First-principles data

BaPbO3 (C2/m) was studied in DFT-HSE06, where its computed band gap E<sub>g</sub> equals 2.23 eV.
AlGaN2 (R3m) (-0.8% biaxial strain in the (0001) plane) was studied in DFT-HSE06, where its computed band gap E<sub>g</sub> equals 3.96 eV.
Within r²SCANh+SOC, In<sub>4</sub>AlAsBi<sub>4</sub> (R3m, #160) (remark: doubtful: the gap is so narrow that the bands may be crossed or inverted) is found to have a computed band gap E<sub>g</sub> of 0.13 eV.
ZrCu<sub>3</sub>S<sub>4</sub> (P-43m, #215) (same cell size and shape as TiCu<sub>3</sub>S<sub>4</sub>) was studied in DFT-HSE06, where its computed band gap E<sub>g</sub> equals 0.00 eV.
SnSi<sub>5</sub>C<sub>6</sub> (Pmm2, #25) was studied in WC, where its computed band gap E<sub>g</sub> equals 0.79 eV.
Ta<sub>2</sub>W<sub>2</sub>O<sub>11</sub> (R-3m, #166) was studied in HSE06+D3, where its computed band gap E<sub>g</sub> equals 4.29 eV.
Within DFT-r2SCAN, LaPtO<sub>4</sub> (P-1, #2) (same cell size and shape as LaNiO<sub>4</sub>) (remark: doubtful: the cells may be in different spin or electronic states, so their differences needn't come from the stated change) is found to have a computed band gap E<sub>g</sub> of 0.00 eV.
Within GW (G₀W₀@PBEsol), NbIrPb (F-43m, #216) (same cell size and shape as NbIrSn) is found to have a computed band gap E<sub>g</sub> of 1.00 eV.
Rb2HgF5 (P4/mmm) (on the lattice of Cs2HgF5) was studied in r²SCAN+SOC, where its computed band gap E<sub>g</sub> equals 0.00 eV.
TaVRu<sub>2</sub> (P4/mmm, #123) (same cell size and shape as ZrVRu<sub>2</sub>) was studied in DFT-HSE06, where its computed band gap E<sub>g</sub> equals 0.00 eV.
Within HISS+SOC, AuInPd<sub>2</sub> (P4mm, #99) is found to have a computed band gap E<sub>g</sub> of 0.00 eV.
Ti<sub>2</sub>Rh (I4/mmm, #139) (under biaxial strain of +0.5% in the (100) plane) was studied in DFT-PBEsol, where its computed band gap E<sub>g</sub> equals 0.00 eV. In experiments on unstrained Ti2Rh (phase not stated), the band gap is 0 eV (a metal, no gap).